First-principles data

* Hf3GeO8 (I-42m), (001) surface: r2SCAN EA (semi-local DFT) 2.86 eV, ionisation potential from a semi-local functional 8.08 eV
* calcium mercury oxide CaHgO2 (R-3m): r2SCAN mean atomic volume 17.2 Å^3/atom
* intermetallic WCo7 (P-6m2), interstitial zinc: r2SCAN total magnetic moment of the cell with one extra Zn atom relative to the pristine cell 7.99 Bohr magnetons
* chalcopyrite BeSnAs2, (110)-oriented surface: r2SCAN (remark: on (110), with the saddle 0.80 eV below the gas) activation energy for H2S dissociation from the gas phase (this run's DFT functional) 0.00 eV
* ordered Cd0.75Zn0.25S (Pmn2_1): HSE06 magnetic moment 0.00 μB per atom
* strontium thulium oxide SrTm2O4 (Pnma): r2SCAN bulk modulus B0 135 GPa
* calcium magnesium oxide Ca5MgO6 (C2/m): r²SCAN+rVV10 mean atomic volume 12.9 Å^3/atom
* tantalum arsenide Ta5As4 (I4/m), (110)-oriented surface: r2SCAN surface energy per unit area 1.04 J/m2
* UFeGa (P-62m), no spin: r2SCAN ρ 12.65 g cm⁻³, cohesive energy 4.33 eV per atom, density of states at the Fermi level 1.138 per eV per atom
* zinc selenide ZnSe (P6_3mc), (11-20)-oriented surface: r²SCAN+rVV10 ionization potential (IP) 5.97 eV [experimental value: ZnSe (phase not stated): ionisation energy = 6.82 eV (photothreshold)]
* ordered Hg0.25Zn0.75O (Pmn2_1), interstitial neon: r2SCAN binding energy (BE) of one additional Ne atom -1.97 eV, relaxation volume Ω_rel of an interstitial neon atom 7.2 Å³, total magnetic moment of the cell with one extra Ne atom relative to the pristine cell 0.00 Bohr magnetons
* scandium aluminum hydride Sc2AlH2 (P-3m1): r2SCAN enthalpy of formation -0.54 eV per atom
* magnesium mercury titanium selenide Mg4Hg11TiSe16 (I-42m): r²SCAN+rVV10 mean atomic volume 28.1 Å^3/atom
* intermetallic TcFe4 (Fmmm), (111)-oriented surface: r2SCAN surface energy per unit area 2.62 J/m2
* intermetallic CaPdIn (Pnma), neutral calcium vacancy: r2SCAN change in net spin moment caused by a single vacancy 0.00 Bohr magnetons
* X2-Sc2SiO5: r2SCAN lowest formation energy of an AB + BA antisite defect pair 3.10 eV